Calculated properties

DFT (r2SCAN) run on tetragonal InSnO2 (I4mm) finished: difference in %R between polarizations (λ = 633 nm) = 1 points, red-green coordinate a* minus yellow-blue coordinate b* = 17
DFT (r2SCAN) run on monoclinic tantalum trisulfide (P2_1/m) finished: difference in %R between polarizations (λ = 633 nm) = 27 points